Within revPBE, TaTiN2 in P4/mmm (+1.6% biaxial strain in the (001) plane) is found to have a minimum optical phonon frequency ω_min at the Γ point (imaginary modes negative) of 142.1 cm⁻¹.
Within r²SCAN, LaH2F in No. 191 (uniaxially strained by -3% along [11-20], zero transverse strain) is found to have a minimum optical phonon frequency ω_min at the Γ point (imaginary modes negative) of 49.17 cm⁻¹ and an ε∞ (isotropic average) of 3.579.
AlCu2InO4 in No. 164 was studied in MACE-MPA-0+D3(BJ) (machine-learned potential), where its minimum optical phonon frequency ω_min at the Γ point (imaginary modes negative) equals 44.00 cm⁻¹.
Within PBEsol, Sc3BSn in No. 221 is found to have a minimum optical phonon frequency ω_min at the Γ point (imaginary modes negative) of 126.9 cm⁻¹.
BaCuSF in No. 129 was studied in WC, where its minimum optical phonon frequency ω_min at the Γ point (imaginary modes negative) equals 75.16 cm⁻¹.
Mn2FeSi in Fm-3m was studied in PBE (remark: not the ground state), where its minimum optical phonon frequency ω_min at the Γ point (imaginary modes negative) equals 250.4 cm⁻¹.
Within PBEsol, B2NAs in No. 160 (using the B2NP cell parameters) is found to have a minimum optical phonon frequency ω_min at the Γ point (imaginary modes negative) of 203.6 cm⁻¹.
Within PBEsol, Cd3SSeTe in No. 156 (+3% biaxial (0001) strain at constant perpendicular cell length) is found to have a minimum optical phonon frequency ω_min at the Γ point (imaginary modes negative) of 32.48 cm⁻¹.